formula & space group & system & method & remark & result & expt. \\
\hline
RbRh2P2 & I4/mmm & - & r²SCAN+rVV10, for the best-conducting or the mean polarisation & - & lowest plasmon energy (best-conducting or mean polarization) 13.95 eV & - \\
RaZnCl4 & I41/a, tetragonal & - & r²SCAN+rVV10 & - & enthalpy of formation -2.20 eV atom⁻¹ & - \\
Na2Ag2Br3Cl & P4/mmm, tetragonal & - & r²SCAN, of the electrons alone & - & optical refractive index 1.951; birefringence magnitude 0.055 & - \\
LuAlF6 & P42/mcm, tetragonal & - & r2SCAN & without LO-TO splitting & ω_max(Γ) 680 cm⁻¹ & - \\
MgSnSb2 & P-4m2 & - & PBEsol, at 300 K with vibrations & - & mean atomic volume at T = 300 K from the PBEsol functional with lattice vibrations 34.39 A^3/atom & - \\
Hg4TaCl6 & C2/m, monoclinic & - & r²SCAN+rVV10, from the optical spectrum & - & free-carrier plasma energy 3.92 eV & - \\
GaAlP2S8 & P222, orthorhombic & - & r²SCAN+D4 & - & density 2.25 g/cc; energy relative to the most stable decomposition products 35 meV/atom & - \\
Sr2AsCl & R-3m, rhombohedral & - & r2SCAN & - & net spin moment 0.00 μB/atom & - \\
KMgBr3 & Cmcm, orthorhombic & - & r²SCAN+rVV10 & - & net spin moment 0.00 μB/atom & - \\
half-Heusler HfIrSb & F-43m, cubic & temperature: 300, carriers: electrons, doping: 19 & r2SCAN & - & conduction-band deformation potential 7.4 eV; high-frequency dielectric constant ε_∞ used in the AMSET calculation 14.3; low-frequency dielectric constant used as input to AMSET 20.1; effective polar optical phonon energy ħω_po 25 meV; longitudinal modulus used as AMSET input 274 GPa & - \\
Hf3Mo3AlAs2 & P-62m, hexagonal & - & r2SCAN & - & density 10.84 g/cc; cohesive energy E_c 5.62 eV atom⁻¹; Fermi-level density of states 0.647 per eV per atom & - \\
TiVB & P-62m & - & r2SCAN & - & density 5.23 g/cc; cohesive energy E_c 5.72 eV atom⁻¹; Fermi-level density of states 0.51 per eV per atom & - \\
TiGe2O6 & P-31m, trigonal & - & r²SCAN+rVV10 & - & energy relative to the most stable decomposition products 65 meV/atom & - \\
La2ThAl & Cmcm, orthorhombic & - & r2SCAN & - & enthalpy of formation -0.17 eV atom⁻¹ & - \\
NiSi2P3 & Imm2 & - & PBEsol, Reuss's bound at 300 K & - & PBEsol Reuss bulk modulus K_R at 300 K 111.4 GPa & - \\
KBa2NH2 & P-3m1, trigonal & - & HSE06 & - & calculated energy band gap 2.19 eV & - \\
lithium hexafluorohafnate & P-31m, trigonal & - & r2SCAN & - & enthalpy of formation -3.71 eV atom⁻¹ & - \\
YNi2Be3 & P6/mmm, hexagonal & - & r²SCAN+rVV10 & - & enthalpy of formation -0.32 eV atom⁻¹ & - \\
NaAlS2 & R-3m, rhombohedral & - & DD-r²SCANH & - & calculated energy band gap 4.36 eV & - \\
nickel & - & spin-paired calculation & r2SCAN & - & enthalpy of formation 0.12 eV atom⁻¹ & - \\
Cs2SbAs2 & C2/m, monoclinic & - & r²SCAN+rVV10 & - & volume 40.9 A^3/atom & - \\
TlSnBi & Imm2, orthorhombic & - & r2SCAN & - & calculated energy band gap 0.00 eV & - \\
LiPt2Ag2 & R-3m, rhombohedral & - & phonons alone in r²SCAN, at 300 K & - & electron MFP at 300 K from r²SCAN 27.0 nm & - \\
antimony tribromide & Pnma, orthorhombic & - & r²SCAN+rVV10 & - & density 4.52 g/cc; cohesive energy E_c 2.47 eV atom⁻¹ & SbBr3 (phase not stated): density = 4.35 g/cm³ (298 K), cohesive energy = 2.25 eV per atom (heats of formation) \\